SiSe (silicon monoselenide) (space group Cmc21, no. 36) (scheme: MBD, parts: layers) was studied in HSE06+MBD (on r2SCAN+rVV10's structures), where its exfoliation energy per unit area (HSE06+MBD) equals 11.7 meV Å⁻².